Calculated properties

When a primary C recoil in silicon carbide (space group P6₃mc, #186) (4H, one of the inequivalent sites, 4 bonds to Si, 192-atom cell, T = 0 K, recoil ~3° off [10-10], 59° off the vector to a bonded neighbor, impact parameter b = 0.7 Å for Si lying 3.5 Å ahead, E_PKA = 32.6 eV, single run) is calculated with r²SCAN molecular dynamics, the E_pot(t = 270.34 fs) − E_pot(perfect crystal) is 18.02 eV.
We ran r²SCAN molecular dynamics on a recoiling S atom in WS2 (2H polytype, bonded to 3 W, 150-atom cell at 0 K, at r2SCAN+rVV10's lattice, kicked along [-1 0.04 0.96 0.42], 4° from pointing at a bonded neighbour, on a line that passes 0.2 Å from the W atom 2.4 Å ahead, one trajectory after a recoil of 17.2 eV) and found that its E_pot(t = 39.36 fs) − E_pot(perfect crystal) is 6.29 eV, its E_pot(t = 58.39 fs) − E_pot(perfect crystal) is 11.25 eV, its E_pot(t = 87.58 fs) − E_pot(perfect crystal) is 13.73 eV, its E_pot(t = 135.36 fs) − E_pot(perfect crystal) is 14.59 eV, its E_pot(t = 196.19 fs) − E_pot(perfect crystal) is 13.27 eV and its E_pot(t = 297.05 fs) − E_pot(perfect crystal) is 13.27 eV.